Simulation summary

HSE06 ΔSCF on r2SCAN+rVV10 geometries run on non-crystalline InGaZnO4 carrying 6.9 OH per nm² of surface, O atom (bonded to O and Ga of the surface) of adsorbed atomic O, coverage 0.86 per nm² (remark: not checked against measurements; one small patch, and a learned potential made the glass; the surface is metastable, as it has a lower form; a bond of the surface opens; less sure, as electrons probably drifted into a level that the hole pulls down) finished: core-level O 1s binding-energy shift (relative to O bonded to 2 H in gaseous H2O) = -3.44 eV